Compound  Space group  System  Functional  Result  experiment
K₂Ga₃  I4/mmm, tetragonal  wavelength: 589  HSE06 with independent particles  α_HSE06(589 nm) 50.66 per μm; ion-clamped IPA dielectric constant computed on HSE06 bands 14.61  -
SrTiO3  Amm2  wavelength: 589  HSE06 with independent particles  α_HSE06(589 nm) 0 per μm; ion-clamped IPA dielectric constant computed on HSE06 bands 4.59; Abbe number from the HSE06 band structure 21.6  SrTiO3 (perovskite, Pm-3m): electronic permittivity 5.2
bismuth(III) oxide  Pccn, orthorhombic  wavelength: 589  HSE06 with independent particles  α_HSE06(589 nm) 0 per μm; ion-clamped IPA dielectric constant computed on HSE06 bands 4.44; Abbe number from the HSE06 band structure 19.9  -
Y₃AlO₆  Cmc2₁, orthorhombic  wavelength: 589  HSE06 with independent particles  α_HSE06(589 nm) 0 per μm; ion-clamped IPA dielectric constant computed on HSE06 bands 3.37; Abbe number from the HSE06 band structure 54.0  -
Ba2ZnWO6  Fm-3m  wavelength: 589  HSE06 with independent particles  α_HSE06(589 nm) 0 per μm; ion-clamped IPA dielectric constant computed on HSE06 bands 4.38; Abbe number from the HSE06 band structure 28.9  -
RhBO₃  R-3c, rhombohedral  wavelength: 589  HSE06 with independent particles  α_HSE06(589 nm) 0 per μm; ion-clamped IPA dielectric constant computed on HSE06 bands 4.90; Abbe number from the HSE06 band structure 17.8  -